When Lu$_{2}$YLaO$_{6}$ [Pm, monoclinic] (uniaxial strain ∥ [100]: -1%) is calculated with r2SCAN (remark: doubtful: the result may have an error that comes from the set-up or the analysis), the longest Lu bond length in the first coordination shell is 2.542 Å.